Simulation summary

Compound & Symmetry & Method & Remark & Theoretical band gap E$_g$ [eV] \\
\hline
orthorhombic Ag$_2$GeSSe$_2$ & Cmc2$_1$ & BEEF-vdW & doubtful: the gap is so narrow that the bands may be crossed or inverted & 0.1 \\